Calculations on CrAlF6 in P4/mmm (spins parallel) with HSE06 yield a calculated bandgap of 4.5 eV. With SCAN, we obtain for PtRh2Mg6 in P-3m1 (biaxially strained by +2% in the (0001) plane, cell otherwise fixed) a calculated bandgap of 0.0 eV. With vdW-DF, we obtain for Mo4Al2Nb3 in P-3m1 (uniaxial [1-100] strain of -3%) a calculated bandgap of 0.0 eV. With r²SCAN, we obtain for SnNi5As2 in Immm a calculated bandgap of 0.0 eV. Calculations on KNa2YCl6 in R3 (+3% biaxial strain in the (0001) plane) with MN12-SX yield a calculated bandgap of 6.0 eV. Calculations on HfTi2N3 in C2/m (-0.5% biaxial strain in the (010) plane) with PBEsol yield a calculated bandgap of 0.0 eV. Calculations on Cu3AgNi in Cm with vdW-DF3-opt1 yield a calculated bandgap of 0.0 eV. Calculations on MoW2S4Te2 in Cm (uniaxial [010] strain of +2%) with HSE12s yield a calculated bandgap of 1.1 eV.